First-principles data

- Ca3N2 (space group C2/m): r2SCAN+rVV10 average volume per atom 16.9 Å³/atom
- cubic perovskite strontium metasilicate, N_O center: r2SCAN, against HSE06's band edges donor ionization energy ΔED from the conduction band edge 3.39 eV, depth of the deepest energy level introduced by nitrogen 2.14 eV, EA − EV 2.14 eV
- PrTaO4 (space group P21/c): HSE06 (remark: 4f moments left out) magnetic moment 0.00 μ_B/atom
- Ag8 As1 Rh7 S16 (space group Cm, No. 8): r2SCANh formation energy per atom -0.47 eV per atom